DFT results

crystal, symmetry, system, functional, remark, result
NiPdSr2As4(010) surface, #38, 11.1-Å-thick slab, DFT-HSE06, doubtful: it includes the strain energy of another functional's geometry, γ_surf 0.84 J m⁻²
InZr4SiC2, #187, "neutral zirconium vacancy (VZr) (site 2 of 2), 32-atom supercell, elemental reference states", DFT-HSE06, doubtful: it includes the strain energy of another functional's geometry, formation enthalpy 5.48 eV
Pt4SeS3O16, #44, -, r²SCAN+D3(BJ), -, average volume per atom 11.5 A^3/atom
Np2AsP, #123, -, LDA (VWN), -, mean density of states in a window of roughly ±0.4 eV centred on EF 2.531 states/eV per atom; spin polarization ratio near the Fermi energy 85.81 %; largest local magnetic moment (spin contribution) 3.465 μB
Ga3Co4Ge(110) surface, #123, 4.0-Å-thick slab, PET-OMat-S (machine-learned potential), -, γ_surf 1.23 J m⁻²
Li6AsSb, P-6m2, "neutral O interstitial, 24-atom cell", DFT-PBEsol, -, largest displacement of a host atom 1.070 Å
Al7GaAs4Sb4, #160, "neutral antisite gallium on the aluminum sublattice (GaAl) (site 6 of 7), 48-atom supercell", DFT-r2SCAN, -, average outward relaxation of the first-neighbor shell around the defect -0.011 Å; largest displacement of a host atom 0.020 Å
ZnPd2Fe(110) surface, #123, 3.9-Å-thick slab, PBEsol+DMFT, -, computed energy gap 0.00 eV
MoNaO2, #2, "substitutional vanadium impurity at the molybdenum site (site 2 of 2), on 1 of 8 sublattice sites", DFT-PBEsol, -, ΔE_sub -0.87 eV
InRu3Sc2(100) surface, #65, 6.6-Å-thick slab, DFT-HSE06, -, E_vac − EF 4.33 eV
AlGa5Y, #123, -, DFT-PBEsol, -, mean density of states in a window of roughly ±0.4 eV centred on EF 0.384 states/eV per atom
CaBiO3, C2/c, -, r²SCAN+D3(BJ)-ATM, -, computed maximum bandgap in the neighbourhood of the Fermi energy 1.288 eV; computed ε(lowest unoccupied) − ε(highest occupied) 1.288 eV
ZnCd5S3Se3, #146, "neutral cadmium vacancy (VCd) (site 1 of 3), 24-atom supercell, elemental reference states", vdW-DF-cx, doubtful, formation enthalpy 3.04 eV
Mg2BaP2O8, #147, -, DFT-PBEsol, without LO-TO splitting, ω_max(Γ) 1164 cm-1
orthorhombic SnCd2O4(110) surface, -, 9.7-Å-thick slab, DFT-PBEsol, -, computed energy gap 0.16 eV
Al6Fe5(001) surface, #71, 17.7-Å-thick slab, PET-OMat-S (machine-learned potential), -, γ_surf 1.79 J m⁻²
Ga2S2Te, I41md, "Hf substituting for Ga, 1 in 16", r²SCAN+D3(BJ)-ATM, -, computed maximum bandgap in the neighbourhood of the Fermi energy 1.823 eV; computed ε(lowest unoccupied) − ε(highest occupied) 0.234 eV
PtS, #84, "substitutional tantalum impurity at the platinum site (TaPt) (site 1 of 3), on 1 of 16 sublattice sites", BLYP, doubtful: it includes the strain energy of another functional's geometry, ΔE_sub 0.50 eV
NiCo4(010) surface, #71, 5.2-Å-thick slab, HSE12s, "doubtful: the cells may be in different spin or electronic states, so their differences needn't come from the stated change", E_vac − EF 3.85 eV
BiTeSe4, #2, "sheet, 1-layer slab", rVV10, -, E_f 0.07 eV per atom
Pt2Co3Fe5, #123, -, HISS, -, mean density of states in a window of roughly ±0.2 eV centred on EF 0.214 states/eV per atom; spin polarization ratio near the Fermi energy -11.77 %; largest local magnetic moment (spin contribution) 3.541 μB
BiInTi4N2, #187, "neutral nitrogen vacancy (VN), 32-atom supercell, elemental reference states", mBEEF, doubtful: it includes the strain energy of another functional's geometry, formation enthalpy 4.08 eV
AlAu4ScMg2, #166, "neutral aluminum vacancy (VAl), 32-atom supercell", DFT-HSE06, -, mean density of states in a window of roughly ±0.4 eV centred on EF 0.351 states/eV per atom
SnHfS2Te2, #156, "neutral antisite tin on the hafnium sublattice (SnHf), 24-atom supercell", HSE06+D3(BJ), -, mean density of states in a window of roughly ±0.4 eV centred on EF 0.182 states/eV per atom